DFT results

| formula | space group | case | functional | remark | result |
|---|---|---|---|---|---|
| TaMnIrAl | F-43m | +1.5% uniaxial strain along [111], other dimensions held | DFT (LDA) | without LO-TO splitting | highest zone-center phonon 315 cm⁻¹ |
| Rh₂RuTi | P4/mmm, #123 | on the lattice of TiRuNi2 | DFT-PBEsol | - | density of states within about 0.2 eV of the Fermi level 0.972 states/eV per atom; mean Fermi velocity 4.313 10⁵ m/s; Drude plasma energy (mean over directions) 7.389 eV; Drude plasma energy (in the basal plane) 7.228 eV; Drude plasma energy (along c) 7.700 eV; resistivity times mean free path, ρλ (mean over directions) 5.007 10⁻¹⁶ Ω m² |
| CdHg2S3 | Cmc21 | - | r2SCAN+D4 | - | electron effective mass 0.06 electron masses |
| Tl₂SBr₅Cl | I4mm, #107 | - | DFT-PBEsol | - | volume 28 Å³ per atom |